| formula | space group | method | result |
|---|---|---|---|
| 10-µm-thick diamond-cubic carbon drift layer doped at 7×10¹⁵ cm⁻³ | - | PBE electron-phonon scattering with PBE bands corrected to HSE06, in an energy-diffusion equation | electron drift velocity v_n at electrical breakdown 1.76 10⁷ cm/s |
| PbHfO4(100) slab | Cmmm | r2SCAN+rVV10 | valence band maximum below the vacuum level 7.55 eV |
| Na3ScBr6 | C2 | r2SCAN+rVV10 | self-trapped hole (STH) binding energy 0.70 eV; hole polaron level above the VBM 2.12 eV |
| Pb7CuI16 | C2/m | HSE06 | calculated VBM–CBM gap 1.06 eV |
| WSi2O7 | P2 | r2SCAN+rVV10 | E_form -2.71 eV per atom |
| Ba2CeAs2H2(01-15) slab | R-3m | r2SCAN+rVV10 | E_surf 0.56 J m⁻² |
| BaNi12Be6 | R-3m | r2SCAN | E_form -0.12 eV per atom |
| Ge with 45% Si, doped with 10^19.5 cm⁻³ Ga and 10^20 cm⁻³ Sn, grown at 600 °C | - | VASP (PBEsol with hybrid band edges) | log10 of the hole concentration in cm⁻³ 19.50; acceptor ionization energy 0.0239 eV; log10(compensating charge concentration [cm^-3]) 12.03; μ − μ_sat -0.0487 eV |